Simulation summary

| crystal | symmetry | functional | a [Å] | lattice parameter c [Å] | mass density [g/cm^3] | mean nearest-neighbour (NN) spacing [Å] | Nb–neighbour distance averaged over the 14 closest atoms [Å] |
|---|---|---|---|---|---|---|---|
| NbAg2 | P6/mmm | r²SCAN | 4.689 | 2.700 | 9.972 | 2.700 | 2.978 |